Within r²SCAN, SrCuAl<sub>2</sub>Si (I4mm) is found to have an electrons per atom (filled shells, Cu 3d) of 9.7, a band centre from the Fermi level (filled shells, Cu 3d) of -3.70 eV, an electrons per atom (filled shells, Al 3p) of 2.4, a band centre from the Fermi level (filled shells, Al 3p) of -3.49 eV, an electrons per atom (filled shells, Si 3p) of 3.3 and a band centre from the Fermi level (filled shells, Si 3p) of -3.03 eV. Mg2Pt3Si (R-3m) was studied in r²SCAN, where its states at Fermi level with spin-orbit coupling equals 0.18 per eV per atom and its cohesive energy with spin-orbit coupling equals 4.77 eV/atom.